Computed values

r2SCAN+D4 gives the Fr4OCl2 (100) surface (#139) (film thickness 14.5 Å) a surface energy of 0.1 J/m².
HSE gives the AgCs2Cl7 (010) surface (#139) (film thickness 7.6 Å) a surface energy of 0.1 J/m².
GGA-PBEsol gives the ScY2N3 (11-20) surface (#164) (film thickness 10.0 Å) a surface energy of 2.3 J/m².
BEEF-vdW gives the Pt2Mg3Ba2 (110) surface (#12) (film thickness 4.0 Å) (remark: doubtful: it includes the strain energy of another functional's geometry) a surface energy of 0.6 J/m².